According to PET-MAD, ZnRu3Ba2P4 in P4/nmm (temperature: 1600) has a difference between the highest and lowest coefficients of linear thermal expansion along the lattice axes over 300–1600 K, from molecular dynamics with a universal machine-learning interatomic potential of 1.2 ppm/°C.